Computed values

Calculations on hexagonal FeGeN2 (P63/mmc, no. 194) with SCAN yield a net magnetic moment μ of 0.50 Bohr magnetons per atom.